fluorinated (-111) facet of m-HfO₂ carrying 18.3 F per square nanometre, ligand transfer F* + AlCl(CH3)2 → CH3* + AlFCl(CH3), which hands CH3 to a top Hf atom (originally bonded to 5 F and 3 O; already with 2 CH3 in place of as many F), 1.31 nm² cell
functional: rev-vdW-DF2//r²SCAN+rVV10
remark: r2SCAN+rVV10 missed its lab check on barriers; a higher saddle may lie on the way; a surface atom is also pulled from its site; the barrier may be largely the molecule's release from another site; the starting surface has a lower form; the surface is metastable, as it has a lower form
activation barrier (from the adsorbed state): 1.16 eV
transition-state energy (relative to the separated reactants): 0.04 eV
reverse barrier (from the adsorbed products): 1.10 eV
overall barrier (largest rise from any state to a later one, desorption included): 1.89 eV

otherwise H-covered Si(001)-2×1 with rebonded SB steps, reaction GeH2(g) → GeH2* (addition to dangling bonds; the Ge atom bridges the two sites) at two neighbouring rebonded atoms at a step's foot (bare Si and bare Si), 4.73 nm² cell
functional: r²SCAN+rVV10
remark: this method missed its lab check on barriers; a spin crossing wasn't calculated; no saddle was found; the barrier from the intact adsorbed state is unknown
activation barrier (from the start of the path): 0.00 eV

Cl-covered Si(001)-2×1, reaction H(g) + Cl* → HCl(g) (abstraction by a radical) at a surface Ge atom next to Si, 2.36 nm² cell
functional: HSE06-D3(BJ)//r²SCAN+rVV10 with a CCSD(T) cluster correction
remark: r2SCAN+rVV10 missed its lab check on barriers
activation barrier (from the adsorbed state): 0.24 eV
transition-state energy (relative to the separated reactants): 0.22 eV
reverse barrier (from the adsorbed products): 1.27 eV
overall barrier (largest rise from any state to a later one, desorption included): 0.24 eV

SiOCH model surface of methylated a-SiO₂ (2.8 Si-CH₃/nm², 1.4 OH/nm²), reaction C2F3O2* + H2 → CF3COOH + H* at a full inhibitor layer of CF3COOH (bound by CF3COOH + OH* → C2O2F3* + H2O; 0.7 per nm²), 1.45 nm² cell
functional: r²SCAN+rVV10
remark: this method missed its lab check on layers' densities and losses; one patch of a glass that a learned potential made; the slab may have a lower form
activation barrier (from the adsorbed state): 1.81 eV
transition-state energy (relative to the separated reactants): 1.73 eV
reaction energy (from the separated reactants to the adsorbed products): 0.71 eV
reaction energy (from the separated reactants to the separated products): 1.11 eV
desorption energy of the gaseous product: 0.40 eV

unmodified α-Al₂O₃(0001) surface, etch step CH3F(g) → CH3 (on 1 O) + F (on 1 Al) (CH3F breaking its C-F bond), 1.37 nm² cell
functional: ωB97M-V//r²SCAN+rVV10
remark: not checked against measurements
activation barrier (from the adsorbed state): 1.37 eV
transition-state energy (relative to the separated reactants): 0.33 eV
reverse barrier: 2.22 eV

β-Si₃N₄(0001) surface with 6.0 NH₂ groups and 6.0 NH groups per nm², etch step (*N)2(*NH)SiF + HF(g) → (*N)2SiF2···*NH2 (HF adding across the Si-N back bond (to *NH); biaxially strained by -2%), 1.44 nm² cell
functional: RPBE//r²SCAN+rVV10
remark: r2SCAN+rVV10 missed its lab check on barriers; a lower path may exist
activation barrier (from the adsorbed state): 1.56 eV
transition-state energy (relative to the separated reactants): 1.33 eV
reverse barrier: 0.58 eV

Ge(100)-(2×1), with one H on each dimer atom, reaction Ge-H* + Ge2H6 → Ge-GeH3* + GeH4, 1.28 nm² cell
functional: r²SCAN+rVV10
remark: this method missed its lab check on barriers; a lower path may exist
activation barrier (from the adsorbed state): 2.21 eV
transition-state energy (relative to the separated reactants): 1.83 eV

amorphous WO3 with 4.1 OH per nm² (a model of tungsten's native oxide), reaction RuO4 → RuO4 (which only trades O with the surface, and is left with no bond to it), 1.46 nm² cell
functional: optB88-vdW//r²SCAN+rVV10
remark: r2SCAN+rVV10 missed its lab check on barriers; one patch of a glass that a learned potential made; the saddle covers only part of the step; the saddle may be that of another motion
activation barrier (from the adsorbed state): 1.17 eV
transition-state energy (relative to the separated reactants): 0.48 eV